m-zirconium oxide, Ca substitutional on Zr, charge -1, spin 1/2, about C1 symmetry, nucleus: Ca with 7 O at 2.21 to 2.42 Å, part of the defect, 2.28 Å from the atom with the most spin / PBEsol on HSE06 geometries (remark: this charge is never the stable one; the isotropic part lacks core polarization) / isotropic ⁴³Ca hyperfine coupling a: 2.08 MHz / anisotropic ⁴³Ca hyperfine constant b (A∥ = a + 2b): -0.11 MHz
N on O's site with added H near the interface of amorphous HfO2 on amorphous In2O3, 0.6 Å into the amorphous In2O3 from interface 1 / HSE06 hybrid DFT (remark: one site in one model; shallow levels aren't counted; the passivant doesn't stay bonded at the defect; includes a wider rearrangement of the stack; a more oxidized form may be more stable; its depth differs with its charge) / equilibrium trap charge state with E_F at E_v of a-In2O3: 6 e / stable charge state at the CBM of amorphous In2O3: 0.00 e
gallium monoarsenide (GaAs), Ag substitutional on Ga, charge -1, spin 1/2, about C1 symmetry, nucleus: Ga with 4 As at 2.43 to 2.47 Å, 2.43 Å from the atom with the most spin / HSE06 hybrid DFT (remark: sensitive to the k-mesh; the isotropic part lacks core polarization) / A_iso(⁶⁹Ga): -34.2 MHz / anisotropic part (A∥ − a_iso)/2 of the ⁶⁹Ga hyperfine interaction: 2.42 MHz
clean MgO(100) surface, Cl atom (in Cl3Si; bonded to Si, and to Mg of the surface; Cl-Si 2.07 Å, Cl-surface Mg 2.68 Å) of the adsorbed product of the step Si2Cl6 → SiCl3* + SiCl3* (SiCl3 = trichlorosilyl), surface concentration Γ = 0.71 nm⁻² / r²SCAN on r²SCAN+rVV10 geometries (remark: the product may have lower forms) / net Bader charge of the chlorine atom in the ground state: -0.77 e / Bader charge of Cl with the core hole (hole charge included): -0.01 e / Bader electron gain ΔN of the adsorbate in response to core ionization (overestimates the transferred charge): 0.13
4H-carborundum, Sc substitutional on Si paired with an Al substitutional on Si, minimum-energy configuration at every charge state / HSE06 hybrid DFT (remark: the pair may not be bound; its two charges lie on unlike sites or axes; not checked against measurements) / (−1/−2) defect level above the top of the valence band: 1.17 eV / pressure coefficient of ε(-1/-2) − E_V: 7 meV/GPa / pressure coefficient of E_C − ε(-1/-2): -4 meV/GPa
diffusion of Si along the Σ9 (114)[1-10] symmetric tilt grain boundary of fcc Rh / DFT (PBEsol) (remark: the same calculation in r2SCAN missed its lab check) / energy difference between substitutional Si and the most stable state of Si there: 0.00 eV / energy of the Si–vacancy complex on Rh sites above the most stable Si configuration there: 1.13 eV / interstitial or interstitialcy Si defect energy, with the most stable Si state there as zero: 1.83 eV
F/Si(100)-(2×1) (1 ML, one F per dimer atom), surface F atom (bonded to Si, and to Zr of the adsorbate; 0.1 Å above the adsorbate-free surface's top heavy atom) beside intact adsorbed Zr(NMe2)4, surface concentration Γ = 0.85 nm⁻² / r²SCAN ΔSCF on r²SCAN+rVV10 geometries (remark: its lab check passed, but had no case like this; at best metastable, as a reacted form is lower) / binding energy E_b of the fluorine 1s level with respect to the vacuum level of the surface without adsorbates (calibrated to one measured line): 690.57 eV
beta-gallia, missing Ga atom paired with a Hf substitutional on Ga, minimum-energy configuration at every charge state / DD-r²SCAN (remark: the supercell may bias an open shell's anisotropy; not checked against measurements) / minimum principal component of the elastic dipole tensor for q = 0 (positive = expansive): 0.8 eV / P_2 (q = 0), elastic dipole tensor eigenvalue with P_1 ≤ P_2 ≤ P_3 (positive for expansion): 3.6 eV / largest principal value of the elastic dipole tensor in charge state 0 (positive for lattice expansion): 11.5 eV
β-trisilicon tetranitride, Ag substitutional on Si, charge +1, spin 2, about Cs symmetry, nucleus: N with 2 Si at 1.76 Å and 1 Ag at 2.03 Å, with the most spin / r²SCAN on HSE06 geometries (remark: the ground state is unsure; in a test radical the isotropic part was over 25% off the all-electron value) / isotropic hyperfine parameter A_iso of ¹⁴N: 19.8 MHz / ¹⁴N anisotropic hyperfine constant b (A∥ = a + 2b): 5.81 MHz
zinc-blende SiGe, interstitial Mn, an ordered alloy, charge +2, spin 5/2, about Td symmetry, nucleus: Mn with 4 Si at 2.51 to 2.52 Å and 6 Ge at 2.83 Å, part of the defect and with the most spin / HSE06 hybrid DFT (remark: transition-metal guests' couplings missed their lab check; the orbital term is left out, and may be large) / ⁵⁵Mn principal hyperfine coupling constant of smallest magnitude: -92.3 MHz / ⁵⁵Mn principal HFCC A_ii (intermediate in magnitude): -92.3 MHz / ⁵⁵Mn principal hyperfine coupling constant (largest in magnitude): -92.3 MHz / core-polarization contribution to the ⁵⁵Mn isotropic hyperfine constant: -210 MHz
Ir atom dissolved interstitially in amorphous Ga2O3, charge state -1, averaged over the lowest-energy site in each cell / r2SCAN meta-GGA (remark: this method missed its lab check; a learned potential made the glass; charge or spin leaves the guest in some cells) / distance between Ir and the closest atom: 1.98 angstrom
amorphous In-Zn-O with In:Zn = 1:5, Zn atom (neighbours O at 1.87, 1.96, 2.04, 2.07 and 2.45 Å; nearest metal Zn at 2.74 Å; 3.59 Å from the defect) at interstitial H (charge +1; as a hydroxyl; nearest metals Zn at 2.2 Å, Zn at 2.3 Å, Zn at 2.4 Å, Zn at 2.5 Å and Zn at 2.6 Å) / LAK ΔSCF on r²SCAN geometries (remark: not checked against measurements; a learned potential made the glass; without the cell's charged background, about 0.2 eV higher per unit of positive charge) / Zn 2p BE shift vs. mean Zn BE of the defect-free film: 0.02 eV
an O vacancy near the interface of HfO2 on GaAs(110), 2.0 Å into the amorphous HfO2 from interface 1, the upper (110) face of GaAs against HfO2, at a site bonded to 3 Hf, Fermi level at the VBM of GaAs, against O2 molecules / r2SCAN meta-GGA (remark: one site in one model; not checked against measurements) / ΔH_f (q = +1): 6.18 eV / ΔH_f (q = 0): 6.51 eV / ΔH_f (q = -1): 7.73 eV / ΔH_f (q = -2): 8.34 eV
clean AlN(10-10), reaction PH3(g) → PH2* + H* (dissociative adsorption; PH2 goes to the Al atom and H to the N atom) at two top atoms that face each other across a trough (bare Al and bare N), 1.23 nm² cell / transition-state theory on HSE06-D3(BJ)//r²SCAN+rVV10 (remark: r2SCAN+rVV10 missed its lab check on barriers) / log10 of the rate constant (s⁻¹) for reaction from the adsorbed state at 1100 °C: 12.4 / log10 of the rate constant (s⁻¹) for reaction from the adsorbed state at 1350 °C: 12.5 / log10 of the rate constant (s⁻¹) for reaction from the adsorbed state at 1600 °C: 12.6
clean C54-TiSi2(001) slab, C atom (bonded to 2 H and O, and to Si of the surface) of intact adsorbed HCHO, surface concentration Γ = 0.64 nm⁻² / r²SCAN ΔSCF on r²SCAN+rVV10 geometries (remark: its lab check passed, but had no case like this; the thin slab distorts; the surface is metastable, as it has a lower form) / binding energy of the C 1s photoemission line (zero at the Fermi level, calibrated using one measured line): 285.62 eV
pristine Cu(111) slab, band of the C-O stretch of CO bonded to Mo (the lower in wavenumber of 2 such; 4 modes per cell) at the reacting site after the step Mo(CO)6 → Mo(CO)5* + CO*, 0.9 nm² supercell / DFT (PBEsol) (remark: not checked against measurements; the product may have lower forms) / integrated IR absorption intensity per cell, polarised along the surface normal: 3.8 km/mol